* Cu2O9P3 (C2/m): r2SCAN+U minimum phosphorus–oxygen bond distance d_min 1.48 Å, minimum copper–oxygen bond distance d_min 1.93 Å